DFT results

Sn3S5Se (space group P3m1) by r2SCAN+rVV10 → average electron effective mass 0.41 m0